Computed values

Within r2SCAN, Ag3 Eu1 P2 S8 (space group C2/c, No. 15) is found to have a nearest neighbours (P–S) of 2.03 Å, a nearest neighbours (Ag–S) of 2.54 Å and a nearest neighbours (Eu–S) of 2.90 Å.
strontium manganese palladium germanide (Sr2MnPd3Ge4) (space group P-4m2, No. 115) was studied in r2SCAN, where its states at the Fermi level equals 0.41 per eV per atom.
Within r2SCAN+U shifted to the HSE06 gap, lanthanum manganese chromium oxide (LaMnCrO6) (space group P-31c, No. 163) is found to have a refractive index at long wavelengths of 2.47, an electronic permittivity of 6.11, a refractive index at 589 nm of 2.86, a birefringence at long wavelengths of 0.105, a birefringence at 589 nm of 0.143 and an onset of direct absorption at 1 per μm of 2.17 eV.
Within r2SCAN+U, GdFe3(BO3)4 (space group P3121) is found to have a hole mass (in the ab plane) of 3.6 m_e and a hole mass (along c) of 5.5 m_e.
Within r2SCAN, TiTaFe2 (space group P4/mmm) is found to have a volume of 13.8 Å³/atom.
YRhPt4 intermetallic (space group Cmmm, No. 65) was studied in r2SCAN, where its formation energy equals -0.69 eV/atom.
Within r2SCAN, Zr8Co3Au intermetallic (space group C222, No. 21) is found to have a nearest neighbours (Zr–Co) of 2.65 Å and a nearest neighbours (Co–Au) of 2.75 Å.
Within r2SCAN, barium zinc gallium germanide (Ba2ZnGa3Ge4) (space group P-4m2, No. 115) is found to have a mean Bader basin volume (Ba) of 25.9 Å³, a mean Bader basin volume (Zn) of 17.8 Å³, a mean Bader basin volume (Ga) of 19.2 Å³ and a mean Bader basin volume (Ge) of 24.7 Å³.
cesium silver plutonium chloride (Cs3Ag2PuCl8) (space group C2/m, No. 12) was studied in r2SCAN+U, where its formation energy equals -1.83 eV/atom.
Ti2Ni9Pt intermetallic (space group P4/mmm, No. 123) was studied in r2SCAN, where its states at the Fermi level per eV per atom of its element (Ti 3d) equals 0.31, its states at the Fermi level per eV per atom of its element (Ni 3d) equals 0.84 and its states at the Fermi level per eV per atom of its element (Pt 5d) equals 1.07.
Y2Pt3AgSi4 (space group P-4m2) was studied in r2SCAN, where its width of hyperbolic range equals 0.00 eV and its mean interband ε2 from 800 to 2500 nm equals 24.
yttrium rhodium iridium germanide (YRhIrGe2) (space group I-4m2, No. 119) was studied in r2SCAN, where its mean Bader charge (Y) equals 1.78 e, its mean Bader charge (Rh) equals -0.63 e, its mean Bader charge (Ir) equals -1.05 e and its mean Bader charge (Ge) equals -0.05 e.
C16H20N6O8Zn (space group P-1) was studied in r2SCAN+rVV10, where its electron effective mass equals 2.90 m_e.
Al2 Ge2 P1 Sr2 (space group C2/m, No. 12) was studied in r2SCAN, where its bulk modulus equals 50 GPa.
Within r2SCAN, As1 B1 Ba1 Rh3 (space group Cmcm, No. 63) is found to have an electrons per atom (filled shells, Ba 5p) of 5.9, a band centre from the Fermi level (filled shells, Ba 5p) of -13.04 eV, an electrons per atom (filled shells, Rh 4d) of 8.4, a band centre from the Fermi level (filled shells, Rh 4d) of -2.66 eV, an electrons per atom (filled shells, B 2p) of 2.3 and a band centre from the Fermi level (filled shells, B 2p) of -4.39 eV.
Nb1 O5 Te1 (space group P1, No. 1) was studied in r2SCAN, where its bulk over shear modulus equals 1.62, its longitudinal sound speed equals 5.96 km/s, its transverse sound speed equals 3.47 km/s, its mean sound speed equals 3.85 km/s, its Debye temperature equals 493 K and its minimum lattice thermal conductivity equals 1.3 W/(m K).